First-principles data

Compound; Space group; Method; Energy offset between the first and second valence bands [eV]
monoclinic C3H8ClNO4; P2_1/c, No. 14; r2SCAN+rVV10; 0.00
triclinic C12H12Cl3NO2; P-1, No. 2; r2SCAN+rVV10; 0.01
Tl2SrThCl8; Pmmm; r2SCAN+rVV10; 0.10
cubic Rb3P6N11; P4_132, No. 213; DFT (r2SCAN); 0.17
Cs2MgGeO4; Pc; DFT (r2SCAN); 0.00
orthorhombic BaTeO3; Pnma, No. 62; DFT (r2SCAN); 0.00
cubic Zn3BeTe4; P-43m, No. 215; r2SCAN+rVV10; 0.00
tetragonal CaSO4; I4_1/a, No. 88; DFT (r2SCAN); 0.13
Cs2ZnS2; Ibam; r2SCAN+rVV10; 0.01
K4In2Si8O21; P21/c; DFT (r2SCAN); 0.00
tetragonal Ruddlesden-Popper Sr3Hf2O7; -; DFT (r2SCAN); 0.00
tetragonal Ca2ThSi8O20; I422, No. 97; DFT (r2SCAN); 0.00